Computed values

TaWCo4Al2 (space group P4/mmm) by WC -> average DOS within approximately ±0.2 eV of the Fermi level 0.784 states/eV per atom, spin polarisation in the vicinity of the Fermi level -41.49 %, maximum site-projected spin moment 0.894 μB
Ir8Ni (space group I4/mmm), -1.5% [100] uniaxial strain by DFT (PBEsol) -> average DOS within approximately ±0.2 eV of the Fermi level 1.049 states/eV per atom, strain-induced change in total energy 5.579 meV/atom, σ_uniaxial (tensile > 0) -8.929 GPa
SnAu2GeP4 (space group I-42m) by rMS-RPBEl -> average DOS within approximately ±0.2 eV of the Fermi level 0.372 states/eV per atom
GaSc2B2P4N (space group Imm2), on the lattice of GaAl2B2P4N by r2SCAN meta-GGA -> average DOS within approximately ±0.2 eV of the Fermi level 0.098 states/eV per atom
ordered Pd4Te0.5S0.5 (space group P-4) by vdW-DF -> average DOS within approximately ±0.2 eV of the Fermi level 0.481 states/eV per atom
MoTa2Nb4 (space group C2/m), at a pressure of 3 GPa by r2SCAN meta-GGA -> average DOS within approximately ±0.2 eV of the Fermi level 1.081 states/eV per atom
PdAu2F5 (space group C2/m), -1% [100] uniaxial strain by rev-vdW-DF2 (remark: doubtful) -> average DOS within approximately ±0.2 eV of the Fermi level 0.375 states/eV per atom
V2CrCu (space group P4/mmm) by DFT (PBEsol) -> average DOS within approximately ±0.2 eV of the Fermi level 1.007 states/eV per atom, average Fermi velocity 2.427 10⁵ m/s, G_VRH 68.67 GPa, polycrystalline Young's modulus (Hill) 186.2 GPa, elastic constant C11 330.1 GPa, elastic constant C12 116.1 GPa